Calculated properties

| compound | system | method | remark | result |
|---|---|---|---|---|
| bimolecular oxidative-addition reaction between RuCl4(g) and N2H4(g) producing Ru(NH2)2Cl4(g) | - | PW6B95-D3(BJ)//ωB97X-D3(BJ) (ωB97X-V for some structures) | the same calculation in ωB97M-V missed its lab check on activation energies; DFT didn't confirm the whole path; a ground state's spin is unsure; spin-contaminated; a lower saddle may exist | transition-state enthalpy at 298 K (relative to the separated reactants, singlet path, step 1 of 2) -80.5 kJ/mol |
| a-Ga-Zn-O (cation ratio Ga:Zn = 1:1) | Ga atom (bonded to 4 O at 1.81 to 1.92 Å) (the 6th highest in coupling of 6 such), quenched sample no. 3, free of defects | r2SCAN with semicore states | such values missed their lab check; a learned potential made the glass | quadrupole coupling C_Q of ⁷¹Ga -21.8 MHz |